Q: What does r2SCAN+rVV10 give for a film of orthorhombic ZnSb (010) on tetragonal InGaAs2 (100) [zincblende (110)]?
A: The work of interfacial separation is 0.92 J/m², the closest atomic contact across the interface is 2.39 Å and the interfacial dipole energy is -0.36 eV.